DFT results

formula	symmetry	case	functional	remark	result
tetragonal Pt8Ge(100) slab	#139	12.4 Å thick film	GGA-PBEsol	-	calculated electronic band gap 0.00 eV
tetragonal ScRhCu2	#123	neutral rhodium antisite on the copper site, 32-atom simulation cell	r²SCAN	-	average outward relaxation of the first-neighbor shell around the defect 0.012 Å; maximum host-atom displacement 0.073 Å
tetragonal Ag2ZnCl4	#82	neutral silver vacancy (site 1 of 2), relative to the pure elements, supercell of 35 atoms	HSE	doubtful: it includes the strain energy of another functional's geometry	defect formation enthalpy ΔHf 2.28 eV
orthorhombic Fr2PtTe2	#71	neutral francium vacancy, relative to the pure elements, supercell of 35 atoms	MS-PBEl	doubtful: it includes the strain energy of another functional's geometry	defect formation enthalpy ΔHf 1.54 eV
orthorhombic CoAsO4	#30	zinc incorporated on the cobalt sublattice, 1/4 substitution	optB88-vdW	-	total spin moment per cell 1 Bohr magnetons; largest on-site spin moment 0.262 Bohr magnetons
Mg3VRh4	R-3m	-	GGA-PBEsol	without LO-TO splitting	ω_max(Γ) 338 cm⁻¹
cubic AgAl(001) slab	#227	10.0 Å thick film	HISS	-	WF 4.37 eV
monoclinic InGa2Te2Se	#8	sheet, 2-layer	HSE06+D3	-	calculated electronic band gap 1.86 eV